{"compound": "La2PdO2", "space_group": "I4/mmm", "method": "DFT-r2SCAN", "number of 5d electrons per lanthanum atom in filled states": 1.3, "centroid of the occupied La 5d PDOS (E_VBM = 0) [eV]": -3.81, "number of 4f electrons per lanthanum atom in filled states": 0.2, "centroid of the occupied La 4f PDOS (E_VBM = 0) [eV]": -3.28, "number of 4d electrons per palladium atom in filled states": 9.5, "centroid of the occupied Pd 4d PDOS (E_VBM = 0) [eV]": -1.83}
{"compound": "LaAl3AmO7", "space_group": "P21", "method": "DFT-r2SCAN", "number of 5d electrons per lanthanum atom in filled states": 1.1, "centroid of the occupied La 5d PDOS (E_VBM = 0) [eV]": -6.60, "number of 4f electrons per lanthanum atom in filled states": 0.2, "centroid of the occupied La 4f PDOS (E_VBM = 0) [eV]": -5.58, "number of 3p electrons per aluminum atom in filled states": 0.7, "centroid of the occupied Al 3p PDOS (E_VBM = 0) [eV]": -7.38}
{"compound": "Rb6AuI3Br2", "space_group": "C2/m", "method": "r2SCAN+rVV10", "number of 4p electrons per bromine atom in filled states": 5.8, "centroid of the occupied Br 4p PDOS (E_VBM = 0) [eV]": -1.36}
{"compound": "ZrNb2Al", "space_group": "P4/mmm", "method": "DFT-r2SCAN", "number of 4d electrons per zirconium atom in filled states": 3.1, "zirconium 4d band centre (filled states only, Fermi level at zero) [eV]": -1.80, "number of 4d electrons per niobium atom in filled states": 4.3, "niobium 4d band centre (filled states only, Fermi level at zero) [eV]": -1.69, "number of 3p electrons per aluminum atom in filled states": 2.3, "aluminum 3p band centre (filled states only, Fermi level at zero) [eV]": -2.31}
{"compound": "Ag2Zn2Ga5", "space_group": "P-1", "method": "DFT-r2SCAN", "number of 4p electrons per gallium atom in filled states": 2.3, "gallium 4p band centre (filled states only, Fermi level at zero) [eV]": -3.85}
{"compound": "Ba4InNb3O12", "space_group": "Im-3m", "method": "DFT-r2SCAN", "number of 5p electrons per barium atom in filled states": 5.9, "barium 5p band centre (filled states only, Fermi level at zero) [eV]": -13.80, "number of 5s electrons per indium atom in filled states": 0.5, "indium 5s band centre (filled states only, Fermi level at zero) [eV]": -8.59, "number of 5p electrons per indium atom in filled states": 0.7, "indium 5p band centre (filled states only, Fermi level at zero) [eV]": -6.55}
{"compound": "Ba3Ag3In", "space_group": "Cmcm", "method": "DFT-r2SCAN", "number of 5p electrons per indium atom in filled states": 3.1, "indium 5p band centre (filled states only, Fermi level at zero) [eV]": -1.35}
{"compound": "BaPd2GeSe4", "space_group": "I-42m", "method": "r2SCAN+rVV10", "number of 4p electrons per germanium atom in filled states": 2.2, "number of 4p electrons per selenium atom in filled states": 4.6, "selenium 4p band centre (filled states only, Fermi level at zero) [eV]": -3.67}
{"compound": "Y2ScInC", "space_group": "P4/mmm", "method": "DFT-r2SCAN", "number of 4d electrons per yttrium atom in filled states": 2.0, "number of 3d electrons per scandium atom in filled states": 1.6, "scandium 3d band centre (filled states only, Fermi level at zero) [eV]": -1.65, "number of 5s electrons per indium atom in filled states": 1.2, "indium 5s band centre (filled states only, Fermi level at zero) [eV]": -5.43, "number of 5p electrons per indium atom in filled states": 2.7}
{"compound": "RbGaH2AsO4F3", "space_group": "C2/c", "method": "DFT-r2SCAN", "number of 4p electrons per rubidium atom in filled states": 6.0, "centroid of the occupied Rb 4p PDOS (E_VBM = 0) [eV]": -7.14, "number of 4s electrons per gallium atom in filled states": 0.4, "centroid of the occupied Ga 4s PDOS (E_VBM = 0) [eV]": -5.66, "number of 4p electrons per gallium atom in filled states": 0.6, "centroid of the occupied Ga 4p PDOS (E_VBM = 0) [eV]": -3.69}
{"compound": "Ba3Bi4", "space_group": "Fdd2", "method": "r2SCAN+rVV10", "number of 5p electrons per barium atom in filled states": 6.0, "centroid of the occupied Ba 5p PDOS (E_VBM = 0) [eV]": -13.55, "number of 6s electrons per bismuth atom in filled states": 1.8, "centroid of the occupied Bi 6s PDOS (E_VBM = 0) [eV]": -10.06, "number of 6p electrons per bismuth atom in filled states": 4.1, "centroid of the occupied Bi 6p PDOS (E_VBM = 0) [eV]": -1.50}
{"compound": "zirconium disulfide", "space_group": "C2/m", "method": "DFT-r2SCAN", "number of 4d electrons per zirconium atom in filled states": 2.5, "number of 3p electrons per sulfur atom in filled states": 4.6, "centroid of the occupied S 3p PDOS (E_VBM = 0) [eV]": -2.31}